Q: What does GGA-PBEsol give for Mn4Fe4PdPtNi2 (Cm) (remark: doubtful)?
A: The density is 10.41 g/cm³, the mean distance to the nearest neighbour is 2.455 Å, the lattice constant a is 7.148 Å, the lattice constant b is 7.146 Å, the lattice constant c is 5.672 Å and the β of the conventional cell is 108.4 °.